Simulation summary

[DFT (r2SCAN)] CaZn2 [Imma], (011) surface, ending in Ca over Zn: shift of the outer Ca atoms toward the vacuum, relative to the slab midplane = 0.02 angstrom